{"compound": "Re–Bi pair (neutral atoms, isolated)", "system": "unrestricted formalism, lowest electronic state obtained", "method": "scalar-relativistic CCSD(T)", "remark": "unlike r2SCAN's", "N↑ − N↓ at 1.5 Å separation": 0.00, "N↑ − N↓ at 1.8 Å separation": 2}
{"compound": "Ne–Lu pair (neutral atoms, isolated)", "system": "unrestricted formalism, lowest electronic state obtained", "method": "scalar-relativistic MP2", "remark": "less sure, as one determinant describes the pair poorly; unlike r2SCAN's", "N↑ − N↓ at 0.9 Å separation": 3}
{"compound": "an isolated pair of neutral Mo and Ag atoms", "system": "lowest electronic state found, spin-unrestricted", "method": "scalar-relativistic LDA", "remark": "unlike r2SCAN's", "N↑ − N↓ at 0.3 Å separation": 1, "N↑ − N↓ at 1.2 Å separation": 1, "N↑ − N↓ at 1.3 Å separation": 1, "N↑ − N↓ at 1.4 Å separation": 1}
{"compound": "an isolated pair of neutral K and Hf atoms", "system": "lowest electronic state found, spin-unrestricted", "method": "scalar-relativistic Hartree-Fock", "remark": "unlike r2SCAN's", "N↑ − N↓ at 0.45 Å separation": 3, "N↑ − N↓ at 0.5 Å separation": 3, "N↑ − N↓ at 0.8 Å separation": 3, "N↑ − N↓ at 0.9 Å separation": 3, "N↑ − N↓ at 1 Å separation": 5, "N↑ − N↓ at 1.1 Å separation": 3}
{"compound": "an isolated pair of neutral Xe and Re atoms", "system": "lowest electronic state found, spin-unrestricted", "method": "scalar-relativistic PBE0", "remark": "unlike r2SCAN's", "N↑ − N↓ at 1.4 Å separation": 1}
{"compound": "an isolated pair of neutral Ba and La atoms", "system": "lowest electronic state found, spin-unrestricted", "method": "scalar-relativistic LDA", "remark": "unlike r2SCAN's", "N↑ − N↓ at 1.5 Å separation": 3, "N↑ − N↓ at 1.6 Å separation": 3, "N↑ − N↓ at 2.2 Å separation": 1, "N↑ − N↓ at 2.4 Å separation": 1, "N↑ − N↓ at 2.6 Å separation": 1, "N↑ − N↓ at 2.8 Å separation": 3}
{"compound": "an isolated pair of neutral Nb and Te atoms", "system": "lowest electronic state found, spin-unrestricted", "method": "scalar-relativistic r²SCAN", "N↑ − N↓ at 1.4 Å separation": 3, "N↑ − N↓ at 1.5 Å separation": 3, "N↑ − N↓ at 1.6 Å separation": 3, "N↑ − N↓ at 1.8 Å separation": 3, "N↑ − N↓ at 2 Å separation": 3, "N↑ − N↓ at 2.2 Å separation": 3}
{"compound": "Sc–Br pair (neutral atoms, isolated)", "system": "unrestricted formalism, lowest electronic state obtained", "method": "scalar-relativistic PBE0", "remark": "unlike r2SCAN's", "N↑ − N↓ at 1.3 Å separation": 0.00, "N↑ − N↓ at 2 Å separation": 0.00}
{"compound": "H–S pair (neutral atoms, isolated)", "system": "unrestricted formalism, lowest electronic state obtained", "method": "scalar-relativistic r²SCAN", "N↑ − N↓ at 0.6 Å separation": 1, "N↑ − N↓ at 0.7 Å separation": 1, "N↑ − N↓ at 0.8 Å separation": 1, "N↑ − N↓ at 0.9 Å separation": 1, "N↑ − N↓ at 1 Å separation": 1, "N↑ − N↓ at 1.1 Å separation": 1}
{"compound": "Sn–Xe pair (neutral atoms, isolated)", "system": "unrestricted formalism, lowest electronic state obtained", "method": "scalar-relativistic r²SCAN", "N↑ − N↓ at 1 Å separation": 2, "N↑ − N↓ at 1.1 Å separation": 2, "N↑ − N↓ at 1.2 Å separation": 2, "N↑ − N↓ at 1.3 Å separation": 2, "N↑ − N↓ at 1.4 Å separation": 2, "N↑ − N↓ at 1.5 Å separation": 2}
{"compound": "V–Pd pair (neutral atoms, isolated)", "system": "unrestricted formalism, lowest electronic state obtained", "method": "scalar-relativistic Hartree-Fock", "remark": "unlike r2SCAN's", "N↑ − N↓ at 0.5 Å separation": 3, "N↑ − N↓ at 0.6 Å separation": 5}
{"compound": "Al–Fe pair (neutral atoms, isolated)", "system": "unrestricted formalism, lowest electronic state obtained", "method": "scalar-relativistic r²SCAN", "N↑ − N↓ at 0.45 Å separation": 1, "N↑ − N↓ at 0.5 Å separation": 1, "N↑ − N↓ at 0.6 Å separation": 1, "N↑ − N↓ at 0.7 Å separation": 1, "N↑ − N↓ at 0.8 Å separation": 1, "N↑ − N↓ at 0.9 Å separation": 1}
{"compound": "Co–Lu pair (neutral atoms, isolated)", "system": "unrestricted formalism, lowest electronic state obtained", "method": "scalar-relativistic MP2", "remark": "unlike r2SCAN's", "N↑ − N↓ at 0.3 Å separation": 2, "N↑ − N↓ at 2 Å separation": 0.00}
{"compound": "Ge–Sr pair (neutral atoms, isolated)", "system": "unrestricted formalism, lowest electronic state obtained", "method": "scalar-relativistic r²SCAN", "N↑ − N↓ at 0.7 Å separation": 4, "N↑ − N↓ at 0.8 Å separation": 0.00, "N↑ − N↓ at 0.9 Å separation": 0.00, "N↑ − N↓ at 1 Å separation": 0.00, "N↑ − N↓ at 1.1 Å separation": 0.00, "N↑ − N↓ at 1.2 Å separation": 0.00}
{"compound": "Si–Sr pair (neutral atoms, isolated)", "system": "unrestricted formalism, lowest electronic state obtained", "method": "scalar-relativistic r²SCAN", "N↑ − N↓ at 0.5 Å separation": 2, "N↑ − N↓ at 0.6 Å separation": 0.00, "N↑ − N↓ at 0.7 Å separation": 2, "N↑ − N↓ at 0.8 Å separation": 4, "N↑ − N↓ at 0.9 Å separation": 4, "N↑ − N↓ at 1 Å separation": 0.00}
{"compound": "Ti–Pb pair (neutral atoms, isolated)", "system": "unrestricted formalism, lowest electronic state obtained", "method": "scalar-relativistic r²SCAN", "N↑ − N↓ at 1.3 Å separation": 2, "N↑ − N↓ at 1.4 Å separation": 2, "N↑ − N↓ at 1.5 Å separation": 2, "N↑ − N↓ at 1.6 Å separation": 2, "N↑ − N↓ at 1.8 Å separation": 2, "N↑ − N↓ at 2 Å separation": 4}
{"compound": "an isolated pair of neutral Lu and Hf atoms", "system": "lowest electronic state found, spin-unrestricted", "method": "scalar-relativistic r²SCAN", "N↑ − N↓ at 1.8 Å separation": 1, "N↑ − N↓ at 2 Å separation": 1, "N↑ − N↓ at 2.2 Å separation": 1, "N↑ − N↓ at 2.4 Å separation": 5}
{"compound": "Li–Mn pair (neutral atoms, isolated)", "system": "unrestricted formalism, lowest electronic state obtained", "method": "scalar-relativistic LDA", "remark": "unlike r2SCAN's", "N↑ − N↓ at 1.3 Å separation": 2}
{"compound": "Ge–Y pair (neutral atoms, isolated)", "system": "unrestricted formalism, lowest electronic state obtained", "method": "scalar-relativistic r²SCAN", "N↑ − N↓ at 0.3 Å separation": 1, "N↑ − N↓ at 0.35 Å separation": 1, "N↑ − N↓ at 0.45 Å separation": 1, "N↑ − N↓ at 0.5 Å separation": 1, "N↑ − N↓ at 0.6 Å separation": 3, "N↑ − N↓ at 0.7 Å separation": 3}
{"compound": "Cr–Hf pair (neutral atoms, isolated)", "system": "unrestricted formalism, lowest electronic state obtained", "method": "scalar-relativistic r²SCAN", "N↑ − N↓ at 1.3 Å separation": 0.00, "N↑ − N↓ at 1.4 Å separation": 0.00, "N↑ − N↓ at 1.5 Å separation": 2, "N↑ − N↓ at 1.6 Å separation": 2}
{"compound": "an isolated pair of neutral Sr and Lu atoms", "system": "lowest electronic state found, spin-unrestricted", "method": "scalar-relativistic LDA", "remark": "unlike r2SCAN's", "N↑ − N↓ at 0.5 Å separation": 1, "N↑ − N↓ at 0.6 Å separation": 1, "N↑ − N↓ at 0.7 Å separation": 1}
{"compound": "an isolated pair of neutral Sr and Mo atoms", "system": "lowest electronic state found, spin-unrestricted", "method": "scalar-relativistic LDA", "remark": "unlike r2SCAN's", "N↑ − N↓ at 0.3 Å separation": 2, "N↑ − N↓ at 1.4 Å separation": 2, "N↑ − N↓ at 1.5 Å separation": 2, "N↑ − N↓ at 1.6 Å separation": 2, "N↑ − N↓ at 1.8 Å separation": 2}
{"compound": "an isolated pair of neutral H and Lu atoms", "system": "lowest electronic state found, spin-unrestricted", "method": "scalar-relativistic CCSD(T)", "remark": "unlike r2SCAN's", "N↑ − N↓ at 0.45 Å separation": 0.00, "N↑ − N↓ at 0.5 Å separation": 0.00}
{"compound": "Pd–Lu pair (neutral atoms, isolated)", "system": "unrestricted formalism, lowest electronic state obtained", "method": "scalar-relativistic LDA", "remark": "unlike r2SCAN's", "N↑ − N↓ at 0.9 Å separation": 1}